First-principles data

vanadium selenide (V₅Se₄) in I4/m, lutetium replacing vanadium (Lu_{V}) (12-fold site), 1 in every 15 substituted by PET-MAD-S 1.6 (machine-learned potential) => energy of substitution 0.94 eV
Fe8InGaAl6 in Fmmm by PET-OMat-S (machine-learned potential) => formation energy from the elements -0.17 eV/atom
intermetallic V₄Pt₅Au in P4/mmm, (110) surface plane, d_slab = 3.8 Å by r2SCAN => near-Fermi-level density of states (DOS, window half-width ≈ 0.2 eV) 1.129 states/eV per atom
ordered Pb₄CdSe₀.₅S₂.₅Te₂ in Cm by r2SCAN => me* 0.23 m_e
lead titanium oxide (PbTi₂O₅) in Pmmn by SevenNet-l3i5 (machine-learned potential) => average volume per atom 14.7 Å³ per atom
gallium niobium oxide (GaNbO₄) in C2/m, zinc replacing gallium (ZnGa), 25% Zn doping by HSE06 => a 12.65 Å, lattice parameter b 3.783 Å, length of lattice vector c 6.657 Å, average distance from the impurity site to the 6 nearest atoms 2.131 Å, relative change in volume per atom 1.956 %
intermetallic Fe₂Co in I4/mmm, (110) surface plane, d_slab = 5.9 Å by PBEsol => work function 4.96 eV
intermetallic Nb₃W in R3̄m, neutral vacancy on the tungsten sublattice (VW), 32-site supercell by r2SCAN => near-Fermi-level density of states (DOS, window half-width ≈ 0.4 eV) 1.082 states/eV per atom